compound & symmetry & system & theory & remark & result \\
\hline
a single Ru adatom on Cu(100) with Co in a quarter of its top layer & - & - & GGA-PBEsol & the added element's arrangement is assumed & energy change on exchange with a surface atom -0.689 eV \\
interstitial H near the Si3N4/Al0.25Ga0.75N interfaces on both polar faces & - & 2.0 Å into the Al0.25Ga0.75N from interface 2, the N face, (000-1), of Al0.25Ga0.75N against Si3N4, bonded to 1 N at charge +1, bonded to 3 Al at charge -1 & TASK & one site in one model; one charge is only metastable; the same calculation in HSE06 missed its lab check & (+1/0) charge transition level above the VBM of Al0.25Ga0.75N 4.08 eV \\
the aqueous oxidation of the Si-H bond of SiF3-H by H2O2 with F⁻ & - & 3 further explicit waters, etchant at 1 mol/L, its parts already together, multistep oxidation & ωB97M-V/C-PCM//B3LYP-D4 & this method missed its lab check; no saddle was found, so a constrained structure stands in for it & ΔG_TS1 relative to the sum of the isolated reactants (Si–O bond making, T = 25 °C) 22.3 kJ/mol \\
amorphous Ga-Zn oxide (Ga:Zn = 1:1) & - & O atom (bonded to 2 Ga and 1 Zn at 1.79 to 1.94 Å), defect-free, quenched sample 4 & HSE06 on r²SCAN geometries & such values missed their lab check; a learned potential made the glass & ¹⁷O QCC (C_Q) 5.65 MHz \\
bare θ-TaN(0001), Ta termination & - & ordered monolayer of the carboxylic acid C5H10O2 (R-COOH → RCOO* + ½ H2, R = butyl), 5.38 molecules per nm², 2 per cell & rev-vdW-DF2 & this kind of calculation missed its lab check; such changes were mostly too negative; a carboxylate has bent over, and binds through its carbon too & work function shift ΔΦ on coating -1.70 eV \\
monoclinic HfO2 & P21/c & La on Hf's site next to Sn on Hf's site, charge 0, spin 1/2, about C1 symmetry, nucleus: O with 3 Hf at 2.05 to 2.12 Å, 2.7 Å from the atom with the most spin & r²SCAN on HSE06 geometries & in a test radical the isotropic part was over 25% off the all-electron value & Fermi contact hyperfine coupling a_iso of ¹⁷O -6.82 MHz; anisotropic part b of the ¹⁷O hyperfine interaction (A∥ = a_iso + 2b) -5.48 MHz \\
sphalerite-type CdTe & - & H_i-Cl_Te associate, charge 0, Cs symmetry, local vibrational mode: the 4th highest of 4 & r²SCAN & - & mode frequency (harmonic) 197 cm^-1; harmonic wavenumber with ³⁷Cl in place of ³⁵Cl at the defect's Cl 192 cm^-1 \\
Si_N near the Si3N4/GaN polar-face interfaces & - & 3.9 Å into the GaN from interface 1, the Ga face, (0001), of GaN against Si3N4 & HSE & one site in one model; includes a wider rearrangement of the stack; this method missed its lab check & (+3/+2) charge transition level above the VBM of GaN 2.26 eV; (+2/-1) charge transition level above the VBM of GaN 2.33 eV \\
amorphous In-Zn mixed oxide with a molar In-to-Zn ratio of 1:5 & - & O vacancy with one H 2.1 Å away (charge 0; as H on metal; the missing O was bonded to 4 Zn; the metals nearest to the vacant site are Zn at 1.9 Å, Zn at 2.0 Å, Zn at 2.1 Å, Zn at 2.4 Å and Zn at 2.7 Å) & HSE06 on r²SCAN geometries & not checked against measurements; a learned potential made the glass; it may ionize in a larger cell; this form is never the stable one in HSE06 & standard deviation σ of the entire In, Ga and H hyperfine pattern in ESR 14.9 mT; RMS field spread σB of the whole In, Ga and H EPR hyperfine pattern about its center of gravity (largest single-nucleus contribution excluded) 5.9 mT; unpaired-spin participation ratio relative to the cell size (about 150 atoms) 0.073 \\
tetragonal WSi2 & I4/mmm, #139 & N_i, most stable site, N next to 2 Si and 2 W, N taken from NH3 with release of H2 & RPBE on rescaled r²SCAN geometries & not checked against measurements & E_sol (no ZPE) 4.06 eV; heat of solution with the ZPE correction calculated in r2SCAN 3.68 eV \\
α-cristobalite SiO2(101) with 4.9 Cl per nm² & - & etch step (*O)3SiCl + HF(g) + NH3(g) → (*O)2SiClF + *OH + NH3(g) (HF breaking the Si-O back bond, with NH3 as the proton's relay), 1.63 nm² cell & transition-state theory on RPBE//r²SCAN+rVV10 & r2SCAN+rVV10 missed its lab check on barriers & log10 of the forward rate constant (s⁻¹) at 25 °C, starting from the adsorbed reactant -5.7 \\
Ni2Al3 & P-3m1 & free-standing 0.76 nm thick (10-10) film, 7 atomic layers, both faces Al-terminated & RPBE on rescaled r²SCAN geometries & - & Fermi-level DOS per atom 0.287 states/(eV atom) \\
Al(CH3)2Cl* → Al(CH3)Cl* + CH3* on PF3-precovered (3.0 nm⁻²) Al/Rh-terminated RhAl(110) & - & 1.01 nm² cell & harmonic transition-state theory on rev-vdW-DF2 & this method missed its lab check on clean surfaces' barriers; may be too fast, as any rise to the separated fragments isn't counted & log10 of the forward rate constant in s⁻¹ at 200 °C 12.4; log10 of the forward rate constant in s⁻¹ at 300 °C 12.5; log10 of the forward rate constant in s⁻¹ at 400 °C 12.5; log10 of the probability of reaction per impinging gas molecule at 300 °C, provided the layer does not block it 0.0 \\
amorphous In-Zn mixed oxide with a molar In-to-Zn ratio of 5:1 & - & O atom (bonded to 4 In; 2.94 Å from the defect) at an O vacancy (charge +2; the missing O was bonded to 4 In; nearest metals In at 2.3 Å, In at 2.7 Å, In at 2.7 Å, In at 2.9 Å and In at 3.5 Å) & HSE06 on r²SCAN geometries & such values missed their lab check; a learned potential made the glass; includes a lasting rearrangement of the glass & ¹⁷O QCC (C_Q) 2.03 MHz \\
vapor-phase oxidative addition (OA) step W(CO)5 + H2S → WH(SH)(CO)5 & - & - & transition-state theory with Eckart tunneling on PW6B95-D3(BJ)//ωB97X-D3(BJ) & the same calculation in ωB97M-V missed its lab check on rates; overstated, as the saddle lies below the reactants; may be far slower at low pressure & log₁₀ of the rate coefficient in cm³ molecule⁻¹ s⁻¹ at 100 °C in the high-pressure limit -10.8; log₁₀ of the rate coefficient in cm³ molecule⁻¹ s⁻¹ at 200 °C in the high-pressure limit -11.2; log₁₀ of the rate coefficient in cm³ molecule⁻¹ s⁻¹ at 300 °C in the high-pressure limit -11.5; log₁₀ of the rate coefficient in cm³ molecule⁻¹ s⁻¹ at 400 °C in the high-pressure limit -11.6 \\
gaseous AsOF & - & name: fluorooxoarsenic & binary-encounter-Bethe (BEB) theory on Hartree-Fock orbitals with an ωB97M-V threshold & this method missed its lab check & maximum total electron ionization cross section σ_max 5.28 Å² \\
aqueous conversion of [Y(C6H4O7)(H2O)5]⁻ (dodecahedral, singlet, ligand bound by 1 alcohol O and 2 carboxyl O) to [Y(C6H5O7)(OH)(H2O)4]⁻ (dodecahedral, singlet, ligand bound by 1 alcohol OH and 2 carboxyl O, protonated at coordinated alcohol O) & - & balanced by liquid water; ligand, in any protonation state: citrate & ωB97M-V/SMD//B3LYP-D4 with no outer waters & not checked against measurements & standard Gibbs free energy change at 25 °C 1.3 kJ/mol \\
Mo3Si & Pm-3n & dissolved Cr, rich limits set by the pure elements or spontaneous vacancies, ignoring other compounds & PBEsol on r²SCAN geometries & not checked against measurements & Q_int (equilibrium, Mo-rich, from the most stable site) 6.39 eV; Q_int (equilibrium, Si-rich, from the most stable site) 6.89 eV \\
aqueous Si–N bond breaking in Si(NHSiH3)2F–NHSiH3 (model cluster for silicon nitride) by HOAc & - & 3 further explicit waters, etchant at 1 mol/L, associative path & LC-ωPBE-D3(BJ)/SMD//B3LYP-D4 & this method missed its lab check & G_rel of the reactant complex (RC) at 25 °C, with the infinitely separated reactants set to zero 27.0 kJ/mol; ΔG_TS1 relative to the sum of the isolated reactants (Si–O bond making, T = 25 °C) 55.7 kJ/mol; Gibbs free energy change for forming the intermediate adduct from the separated reactants at 25 °C 23.4 kJ/mol; relative free energy of TS2 at 25 °C (Si-N cleavage, separated reactants taken as zero) 46.5 kJ/mol; ΔGPC relative to isolated reactants (T = 25 °C) -6.1 kJ/mol \\
an adlayer of RhCp on Rh(100) & - & 1.82 nm² cell & RPBE//rev-vdW-DF2 & not checked against measurements; at best metastable in rev-vdW-DF2; lies above a mixture of thinner and denser layers in rev-vdW-DF2 & average formation energy per adsorbed species at 5.0 per square nanometre, referred to solid rhodium and the gases CH4 and H2 7.11 eV \\
AlH(CH3)2 adsorbed on Al/Sc-terminated Al3Sc(111) precovered with 8.6 Cl per nm² & - & 1.16 nm² cell & rev-vdW-DF2 & - & d_min(Al–Sc), adsorbate Al to surface Sc 3.27 Å; d_min(H–Sc), adsorbate H to surface Sc 2.00 Å; d_min(H–Al), adsorbate H to surface Al 2.01 Å; Al-C bond length of the adsorbed species 1.95 Å; Al-H bond length of the adsorbed species 1.84 Å \\
Si(111), with one Br on each top Si atom & - & etch step (*Si)3SiBr + Cl(g) → Si-Cl-Si, with the radical bridging the two atoms whose bond has parted (Cl• breaking the Si-Si back bond), 1.15 nm² cell & HSE06-D3(BJ)//r²SCAN+rVV10 & this method missed its lab check on barriers; a higher saddle may lie on the way; a lower path may exist; any barrier to the etchant's arrival is left out; semilocal DFT tends to lower or remove radicals' barriers; the saddle covers only a later part of the step; the saddle covers only part of the step & Ea,reverse relative to an intermediate 0.20 eV \\
Ag adatom on single-layer 1T-SnS2 & - & - & HSE06//r²SCAN+rVV10 & the same calculation in r2SCAN+rVV10 missed its lab check on barriers; the program warned about an electronic state; may depend on the cell and k-mesh & lowest hopping diffusion barrier 0.233 eV \\
cubic zinc-blende Zn0.67Mg0.33O with Al substituted on 8.33% of the cation sites and 4.17% of the cation sites left vacant for charge compensation & - & stress-free, one quasi-random Zn26Mg16Al4O48 cell & GGA-PBEsol & not checked against measurements & lattice parameter a 4.535 Å \\
SiO2 (amorphous, Si:OH = 6:1, model formula Si36O75H6) & - & reaction Si-OH + CH3OH → Si-OCH3 + H2O of one molecule with one Si-OH bond, mean over 3 typical bonds & rev-vdW-DF2 on r²SCAN+rVV10 geometries & barely checked against measurements; the glass is a bond-switching model; probably about 0.2 eV too low, to judge by coupled cluster on molecules; at some sites a higher saddle may lie on the way; at some sites it includes the molecule's move from another atom, where it may react more easily & barrier height from the molecule's lowest-energy configuration adjacent to the bond 1.39 eV \\
hexagonal TiB2 & P6/mmm, #191 & iron diffusing by the vacancy mechanism, on Ti's site, paired with a vacancy of Ti & RPBE on r²SCAN geometries & not checked against measurements; activation energies built on it missed their lab check & Em in the (001) plane 4.97 eV; upper bound on the migration barrier for three-dimensional diffusion 8.27 eV; highest saddle-point energy for solute jumps, relative to the most stable solute–vacancy pair 2.78 eV \\
ferroelectric LiTaO3 & R3c & Na on Ta's site & HSE & the host's gap is unsure & (4−/0) charge transition level above the VBM 1.94 eV; (4−/0) charge transition level below the CBM 3.49 eV \\
clean C54 TiSi2(001) surface & - & C atom (bonded to 2 H, O and C; one of 4 alike) of intact adsorbed Si(OEt)4, coverage 0.64 per nm² & r²SCAN ΔSCF on r²SCAN+rVV10 geometries & its lab check passed, but had no case like this; the thin slab distorts; the surface is metastable, as it has a lower form & C 1s core-level binding energy relative to EF (calibrated against one experimental peak) 286.64 eV \\
shorted metal-ferroelectric-metal structure of Pca2_1 Hf0.5Zr0.5O2(001) with Mo(110) as top and bottom electrodes & - & 8 cation planes thick, ordered alloy, bcc Mo strained to fit the film, abrupt single-domain model, polarization counted from cubic fluorite, polarized from bottom to top, with one added H atom between cation planes 1 and 2 from the bottom, one per 79 Å², neutral cell & PBEsol with a finer k-mesh on r²SCAN+rVV10 geometries & not checked against measurements & incorporation energy of the added H relative to H2 at 0 K, uncorrected 0.68 eV \\
reaction Ir(CH2CHCHCH2)(Cp)* + O* → Ir(cyclo[CCHCHCHCH])(CH2CHCHCH2)* + OH* on Ir(111) precovered with 7.4 O per nm² & - & 1.61 nm² cell & r²SCAN+rVV10//rev-vdW-DF2 & the same calculation in rev-vdW-DF2 missed its lab check on clean surfaces' barriers & activation energy Ea (reference: reactants adsorbed separately) 0.87 eV \\
cubic ordered Ga0.25Al0.75P & P-43m, #215 & Ru_i, an ordered alloy & DD-RSH-CAM & a lower state may be missing; this method missed its lab check on levels & emission linewidth at 300 K for hole capture by the 0 charge state 0.29 eV \\
Al(CH3)2Cl* → Al(CH3)Cl* + CH3* on CO-precovered (6.6 nm⁻²) Al/Co-terminated CoAl(110) & - & 0.91 nm² cell & rev-vdW-DF2 & this method missed its lab check on clean surfaces' barriers; the saddle has no imaginary mode on a rigid slab; the layer rearranges into a higher form than its reference, and a lower one may exist & energy barrier for the surface reaction from the adsorbed initial state 0.27 eV; Ea,app (from the gas-phase reactant) -0.76 eV \\